- MoNbTe4 (Amm2, no. 38), +1.6% [100] uniaxial strain, lateral dimensions fixed: OFR2 density of states within about 0.2 eV of the Fermi level 0.577 states/eV per atom
- MoPd3 (R-3m, no. 166): AM05 density of states within about 0.2 eV of the Fermi level 1.046 states/eV per atom, mean Fermi velocity 3.764 10⁵ m/s